DFT results

Compound & Symmetry & Case & Theory & Average DOS within approximately ±0.4 eV of the Fermi level [states/eV per atom] \\
\hline
Ti3Ir2Sn3 & P-62m & Sc substituting for Ti, 1 in 9 & r2SCAN meta-GGA & 0.663 \\
LaRhNiSnAs & P4/nmm & neutral B in an interstitial position (B$_\text{i}$), 30-site supercell & HSE12 & 0.367 \\